When an atomically thin sheet of GeBiSbTe4 is calculated with DFT-PBE, the E_vac − E_CBM is 4.2 eV.